Computed values

| crystal | space group | functional | remark | formation enthalpy [eV atom⁻¹] |
|---|---|---|---|---|
| NiCdGe8 | #21 | PBEsol | - | 0.11 |
| WSi3O8 | #5 | PBE | - | -2.43 |
| Ge3Sn | P3m1 | LAK | - | 0.06 |
| WMoO6 | #99 | PBE | - | -2.04 |
| InGaS2 | #160 | PET-OMAD-S+D3(BJ) (machine-learned potential) | - | -0.63 |
| InAu2Sb | #187 | PBE | - | -0.16 |
| Zr4Ti2NbN7 | R-3m | MACE-MPA-0 (machine-learned potential) | - | -1.62 |
| Ga5AlP3As3 | Pmm2 | revPBE | doubtful: it includes the strain energy of another functional's geometry | -0.37 |